DFT results

Formula  System  Method  Remark  Out-of-plane polar cation-anion offset in cation plane 13 [Å]  Out-of-plane polar cation-anion offset in cation plane 14 [Å]  Out-of-plane polar cation-anion offset in cation plane 15 [Å]  Out-of-plane polar cation-anion offset in cation plane 16 [Å]  Out-of-plane polar cation-anion offset in cation plane 17 [Å]
short-circuited Pt(001)/PbTiO3(001)/Pt(001) capacitor with a tetragonal P4mm film  17 cation planes thick, ending in TiO2, at -2% biaxial strain, fcc Pt strained to fit the film, abrupt single-domain model, planes counted from the interface that the polarization points away from  r2SCAN+rVV10  not checked against measurements  0.46  0.66  0.46  0.66  0.56